Computed values

r²SCAN gives CaBiF5 in P21/c a magnitude of C_Q(Bi) of 216 MHz and a highest ν_NQR(Bi) of 35.6 MHz. r²SCAN predicts that NiCuZn in I4mm has a magnitude of C_Q(Cu) of 6.46 MHz, a highest ν_NQR(Cu) of 3.23 MHz, a V_zz(Zn) of -0.95 ×10²¹ V/m², a Zn quadrupolar asymmetry parameter η_Q of 0.00, a magnitude of C_Q(Zn) of 2.81 MHz and a highest ν_NQR(Zn) of 0.843 MHz. r²SCAN gives Ni9InAl2 in P4/mmm a magnitude of C_Q(Al) of 0.291 MHz and a highest ν_NQR(Al) of 0.087 MHz. r²SCAN gives BaAg3Ga in Imma a magnitude of C_Q(Ga) of 17.5 MHz and a highest ν_NQR(Ga) of 8.88 MHz. r²SCAN gives LuCu6O8Br in Fm-3m a magnitude of C_Q(Cu) of 35.8 MHz, a highest ν_NQR(Cu) of 17.9 MHz, a V_zz(Br) of 1.12 ×10²¹ V/m², a Br quadrupolar asymmetry parameter η_Q of 0.91, a magnitude of C_Q(Br) of 8.37 MHz and a highest ν_NQR(Br) of 4.73 MHz. r2SCAN+U predicts that MgCoSn2V3(PO4)6 in P1 has a magnitude of C_Q(Co) of 81.8 MHz and a highest ν_NQR(Co) of 16.6 MHz. r²SCAN gives NaLiCeS3 in P21/m a magnitude of C_Q(Li) of 0.060 MHz, a highest ν_NQR(Li) of 0.030 MHz, a V_zz(Ce) of 6.91 ×10²¹ V/m² and a Ce quadrupolar asymmetry parameter η_Q of 0.26. r2SCAN+rVV10 predicts that MgHgSn2As4 in I-4 has a magnitude of C_Q(As) of 130 MHz and a highest ν_NQR(As) of 68.1 MHz. r²SCAN gives KNa2RhH6 in P-3m1 a magnitude of C_Q(Na) of 3.82 MHz, a highest ν_NQR(Na) of 1.91 MHz, a V_zz(Rh) of 2.22 ×10²¹ V/m², a Rh quadrupolar asymmetry parameter η_Q of 0.00, a V_zz(H) of 1.02 ×10²¹ V/m² and a H quadrupolar asymmetry parameter η_Q of 0.18. r2SCAN+rVV10 predicts that C8H10BLiO10 in P-1 has a magnitude of C_Q(B) of 0.488 MHz and a highest ν_NQR(B) of 0.250 MHz. r²SCAN gives Sr2PtCuP2 in P-6m2 a magnitude of C_Q(Cu) of 55.0 MHz and a highest ν_NQR(Cu) of 27.5 MHz. r²SCAN gives ZrTa2Pd9 in I4/mmm a magnitude of C_Q(Ta) of 692 MHz and a highest ν_NQR(Ta) of 148 MHz. r²SCAN gives LaNi2P2 in I4/mmm a magnitude of C_Q(Ni) of 6.66 MHz, a highest ν_NQR(Ni) of 3.33 MHz, a V_zz(P) of 3.55 ×10²¹ V/m² and a P quadrupolar asymmetry parameter η_Q of 0.00. r2SCAN+rVV10 gives C14H10Br2N2 in P21/c a magnitude of C_Q(Br) of 546 MHz and a highest ν_NQR(Br) of 273 MHz. r²SCAN predicts that HfTaN in P4/nmm has a magnitude of C_Q(N) of 1.00 MHz and a highest ν_NQR(N) of 0.752 MHz. r²SCAN gives ScNi2Ga3 in P6/mmm a magnitude of C_Q(Ni) of 5.48 MHz, a highest ν_NQR(Ni) of 2.74 MHz, a V_zz(Ga) of -7.94 ×10²¹ V/m², a Ga quadrupolar asymmetry parameter η_Q of 0.48, a magnitude of C_Q(Ga) of 32.8 MHz and a highest ν_NQR(Ga) of 17.0 MHz. r2SCAN+U gives CrTi2F9 in C2 a magnitude of C_Q(Ti) of 41.8 MHz and a highest ν_NQR(Ti) of 8.89 MHz. r²SCAN gives LuAlB4 in Cmmm a magnitude of C_Q(Al) of 2.50 MHz and a highest ν_NQR(Al) of 0.748 MHz. r2SCAN+rVV10 gives BaCaIrGa in R3m a magnitude of C_Q(Ca) of 0.232 MHz, a highest ν_NQR(Ca) of 0.050 MHz, a V_zz(Ga) of 12.8 ×10²¹ V/m², a Ga quadrupolar asymmetry parameter η_Q of 0.00, a magnitude of C_Q(Ga) of 53.0 MHz and a highest ν_NQR(Ga) of 26.5 MHz. r2SCAN+rVV10 gives CsHoS2 in R-3m a magnitude of C_Q(S) of 0.466 MHz and a highest ν_NQR(S) of 0.233 MHz. r2SCAN+U gives CoPdIrO6 in P-31c a magnitude of C_Q(O) of 6.22 MHz and a highest ν_NQR(O) of 1.81 MHz. r²SCAN gives LaCoAl in Pbcm a magnitude of C_Q(Co) of 32.0 MHz, a highest ν_NQR(Co) of 6.80 MHz, a V_zz(Al) of -2.23 ×10²¹ V/m², an Al quadrupolar asymmetry parameter η_Q of 0.17, a magnitude of C_Q(Al) of 7.91 MHz and a highest ν_NQR(Al) of 2.36 MHz. r2SCAN+rVV10 gives Ag3ZrBr2Cl6 in C2/m a magnitude of C_Q(Br) of 219 MHz and a highest ν_NQR(Br) of 122 MHz. r2SCAN+rVV10 gives Rb2MnSe2S in P-1 a magnitude of C_Q(S) of 8.79 MHz and a highest ν_NQR(S) of 4.50 MHz. r2SCAN+U+rVV10 predicts that CsNaMnCl6 in P312 has a magnitude of C_Q(Na) of 1.30 MHz, a highest ν_NQR(Na) of 0.649 MHz, a V_zz(Mn) of -0.092 ×10²¹ V/m², a Mn quadrupolar asymmetry parameter η_Q of 0.00, a magnitude of C_Q(Mn) of 0.734 MHz and a highest ν_NQR(Mn) of 0.220 MHz. r2SCAN+U+rVV10 predicts that NiRe2O8·4H2O in P-1 has a magnitude of C_Q(Re) of 175 MHz and a highest ν_NQR(Re) of 49.5 MHz. r²SCAN gives CaRuSn in P4/nmm a magnitude of C_Q(Ru) of 63.5 MHz, a highest ν_NQR(Ru) of 19.0 MHz, a V_zz(Sn) of 1.12 ×10²¹ V/m² and a Sn quadrupolar asymmetry parameter η_Q of 0.00. r²SCAN predicts that CaLaCu4Si2 in P-6m2 has a magnitude of C_Q(La) of 40.8 MHz, a highest ν_NQR(La) of 8.74 MHz, a V_zz(Si) of 1.45 ×10²¹ V/m² and a Si quadrupolar asymmetry parameter η_Q of 0.00. r²SCAN gives Ta2NbFe8Al in P3m1 a magnitude of C_Q(Al) of 0.193 MHz and a highest ν_NQR(Al) of 0.058 MHz. r²SCAN gives La2ZnSnO6 in R-3 a magnitude of C_Q(Zn) of 4.07 MHz, a highest ν_NQR(Zn) of 1.22 MHz, a V_zz(Sn) of 2.04 ×10²¹ V/m², a Sn quadrupolar asymmetry parameter η_Q of 0.00, a V_zz(O) of 5.21 ×10²¹ V/m² and an O quadrupolar asymmetry parameter η_Q of 0.34. r²SCAN gives YCuZnGe2 in I-4m2 a magnitude of C_Q(Ge) of 38.1 MHz and a highest ν_NQR(Ge) of 6.31 MHz. r2SCAN+rVV10 predicts that Tl2PbHfTe4 in C2/c has a magnitude of C_Q(Hf) of 164 MHz and a highest ν_NQR(Hf) of 33.0 MHz.